Simulation summary

According to r2SCAN+rVV10, a (110)-oriented rock-salt MgO/BeO superlattice (bilayer period of 2 + 2 cation planes, mechanically free, symmetry P1) (remark: not checked against measurements; the rock-salt cell is probably only metastable) has a mean magnesium–ligand distance of 2.079 angstrom, a minimum bond length around Mg of 1.984 angstrom, an effective number of neighbours coordinating magnesium of 5.7, a maximum displacement d_max of Mg from its ideal site of 0.21 angstrom, a mean beryllium–ligand distance of 1.565 angstrom and a minimum bond length around Be of 1.535 angstrom.